First-principles data

WC predicts that a (010)-oriented orthorhombic FeB4 surface (5.3 Å thick) has a work function Φ of 5.89 eV.
PBEsol gives cubic ordered In0.25Ga0.75Sb (space group P-43m, No. 215) a volume per atom of 30.1 Å3/atom.
MACE-MPA-0 (machine-learned potential) gives monoclinic ordered Sn0.5Ge0.5O2 (space group P2_1/c, No. 14) a volume per atom of 11.1 Å3/atom.
PBE0@PBE gives a (110)-oriented cubic BN surface (5.1 Å thick) a CBM depth below vacuum of 3.02 eV. Experiment gives BN (cubic, F-43m) an electron affinity of -0.3 eV.
PBE+D3(BJ) gives a nanosheet of monoclinic As2Sb2SeTe5 (space group Pm, No. 6) (2L) an energy of cleavage of 0.48 J/m^2.
PBE0@PBE predicts that a (110)-oriented zinc-blende InP surface (space group F-43m, No. 216) (10.4 Å thick) has a VBM depth below vacuum of 5.92 eV. In the lab, it shows an ionisation energy of 5.69 eV ((110) face, photothreshold).
r2SCAN predicts that Ta-site vanadium in rhombohedral Ta2NbN3 (space group R32, No. 155) (1 in every 8 substituted) has a lattice parameter a of 5.074 angstrom, a c of 8.590 angstrom, an avg. dopant–NN distance (6 neighbors) of 2.201 angstrom and a relative change in mean atomic volume of -1.495 %.
BLYP+D3(BJ) gives the (100) surface of Zn5Se4Te (space group I-4m2) (8.1 Å film) a specific surface energy of 0.70 J/m^2.
rev-vdW-DF2 predicts that a nanosheet of trigonal Sn2GeSe6 (space group P-31m, No. 162) (2L) has an energy of cleavage of 0.29 J/m^2.
WC gives a (001)-oriented B1 KF surface (13.5 Å thick) (remark: doubtful: the pseudopotential, basis or grid may have caused an error) a calculated band gap of 5.51 eV. Experiment gives bulk KF (NaCl structure, Fm-3m) a band gap of 11.0 eV (approximate value).
HSEsol gives the (110) surface of zinc-blende SiGe (space group F-43m) (6.0 Å film, hydrogen-capped) a calculated minimum direct energy gap of 2.156 eV.
LDA gives monoclinic TaWMoAs3 (space group Pm, No. 6) a calculated band gap of 0.00 eV.
r2SCAN gives a neutral In vacancy (next to 1 N) in In6NP5 (space group P2) (24-atom cell, from the pure elements) (remark: doubtful: it includes the strain energy of another functional's geometry) a formation energy of 4.57 eV.
PBEsol gives a neutral Sc vacancy (VSc) (site 1 of 3) in rhombohedral Sc3BiO6 (space group R3, No. 146) (supercell size: 40 atoms) a calculated max. energy gap near EF of 1.968 eV and a calculated E_LUMO − E_HOMO of 0.000 eV.
HSEsol gives the (010) surface of B3SbAs2 (space group Imm2) (20.9 Å film) a CBM depth below vacuum of 4.57 eV.
optB88-vdW gives a (110)-oriented tetragonal ordered Mg0.5Cd0.5Te surface (space group I-42d, No. 122) (6.9 Å thick) (remark: doubtful: it includes the strain energy of another functional's geometry) a specific surface energy of 0.44 J/m^2.
PBEsol gives a neutral Si vacancy (site 2 of 2) in HfZrSi2O8 (space group I-4m2) (48-atom cell) a total spin magnetic moment of the cell of 4 μB and a largest local spin magnetic moment μ_spin of 0.772 μB.
PBE gives Si3GeC2O2S2 (space group P1) a volume per atom of 16.7 Å3/atom.
PW91 predicts that a neutral Mg vacancy in C15 MgZn2 (space group Fd-3m) (24-atom cell, Mg-rich) (remark: doubtful: it includes the strain energy of another functional's geometry) has a formation energy of 0.86 eV.
PBE0@PBE predicts that the (010) surface of Cd2ZnSeTe2 (space group Imm2) (4.4 Å film) has a VBM depth below vacuum of 6.10 eV.
PET-OMat-S (machine-learned potential) gives Cr-site Co (CoCr) in tetragonal CuCr2Se4 (space group I4_1/amd, No. 141) (1 in every 8 substituted) a substitution energy E_sub of 0.74 eV.
PBE predicts that trigonal Ge4SiC3 (space group P3m1, No. 156) has a near-Fermi-level density of states (DOS, window half-width ≈ 0.2 eV) of 0.172 states/eV per atom.
LDA gives a (10-10) surface slab of AuAgSn2 (~7 Å thick, outermost Sn replaced by Pb) a work function Φ of 4.14 eV.
PBEsol predicts that Ge-site Ga (GaGe) in rhombohedral Mg2TiGeO6 (space group R3, No. 146) (1 in every 4 substituted) has a substitution energy E_sub of 1.91 eV.